Formula  Space group  Theory  Result
MgPtRhIn  #216  r²SCAN  volume 16.0 Å3/atom
Hg4Zn4Se5S3  #1  LDA  excess enthalpy over a mechanical mixture of Pna21 HgZnS2 and Pna21 HgZnSe2 1.315 meV/atom
Ga2SnSiSe2  #160  rVV10  second-order elastic constant C44 11.10 GPa; Poisson's ratio (Voigt–Reuss–Hill average) 0.283
CoV  Pm-3m  MS-B86bl  density of states N(E) averaged over approximately E_F ± 0.2 eV 0.586 states/eV per atom; average electron speed at the Fermi level 3.038 10⁵ m/s; spin polarization P close to the Fermi level 62.52 %; maximum local spin moment 1.413 Bohr magnetons